DFT results

Q: What does rSCAN give for ordered Si2.5Ge0.5N4 [Cc] (remark: doubtful: it includes the strain energy of another functional's geometry)?
A: The formation energy is -1.05 eV/atom.

Task: estimate the DFT-PBEsol result for SnHfSrBaO6 [P4/nmm].
Answer: formation energy -2.90 eV/atom

Q: What does DFT (LDA) give for BiRbF4 [R-3m]?
A: The formation energy is -2.86 eV/atom.

Q: What does PW91 give for zinc-blende Si0.5Ge0.5 (remark: doubtful: it includes the strain energy of another functional's geometry)?
A: The formation energy is 0.03 eV/atom.

Q: What does DFT-PBEsol give for FeBiO3 [R3c] (remark: not the ground state)?
A: The formation energy is -1.26 eV/atom.

Q: What does PET-OMAD-S+D3(BJ) (machine-learned potential) give for Mg4SeTe3 [Pmm2]?
A: The formation energy is -0.85 eV/atom.

Q: What does vdW-DF-cx give for Ni3Co3Fe2 [P-4m2]?
A: The formation energy is -0.04 eV/atom.

Q: What does r2SCAN+rVV10 give for α-CdSO4 [Pmn21]?
A: The formation energy is -1.60 eV/atom.
In experiments on it, the formation enthalpy is -926.17 kJ/mol (298 K).

Q: What does DFT-PBEsol give for RuTaO4 [Cmmm]?
A: The formation energy is -1.98 eV/atom.

Q: What does MACE-MPA-0+D3(BJ) (machine-learned potential) give for NbTiI8 [C2]?
A: The formation energy is -0.97 eV/atom.

Q: What does DFT-r2SCAN give for MoCrN2 [P-3m1] (remark: doubtful: it includes the strain energy of another functional's geometry)?
A: The formation energy is -0.47 eV/atom.

Q: What does SevenNet-0 (machine-learned potential) give for Zn4MnS5 [P3m1] (P3m1 ordered phase, 10% dissimilar pairs)?
A: The formation energy is -0.75 eV/atom.